Calculations on the band of the twist of CH2 bonded to C and N (mixed with the rock of CH3 bonded to C; the lower in wavenumber of 2 such; one mode per cell) at the reacting site before the step O-H* + (O)2Hf(NEtMe)2* → (O)3Hf(NEtMe)* + HNEtMe (earlier: Hf(NEtMe)4 binds at O-H and loses NEtMe as HNEtMe, then the grafted group loses NEtMe as HNEtMe to another O-H) on a-SiO2 terminated by OH at an areal density of 4.1 nm⁻² (cell area 1.5 nm²) with DFT (PBEsol) (remark: not checked against measurements; one small patch, and a learned potential made the glass; rough, from few k-points) yield an infrared intensity (per cell, summed over both in-plane directions) of 0.7 km/mol.